First-principles data

[r2SCAN] NaPd₃S₄ (Pm-3n), (310)-oriented surface: workfunction = 4.83 eV
[r²SCAN+U+rVV10] CaFeO2 (P-421m): magnetic moment = 0.00 μ_B/atom
[HSE06] Ta₃O₂ (Aem2): mean atomic volume = 14.2 A^3/atom
[r2SCAN] ordered CuGa₀.₅Al₀.₅Se₂ (I-4), (100)-oriented surface: γ_surf = 0.80 J m⁻²
[r²SCAN+rVV10] CdGa4Sb4Se (Cm): E_form = -0.28 eV atom⁻¹
[r2SCAN] GdBi3 (P63/mmc): E_form = -0.38 eV atom⁻¹
[r²SCAN+rVV10] PbAc₂I₂ (R-3m): modulus of rigidity = 12 GPa, Young's modulus of elasticity = 29 GPa
[r2SCAN] TiGe₂O₆ (C2/c): modulus of rigidity = 54 GPa, Young's modulus of elasticity = 137 GPa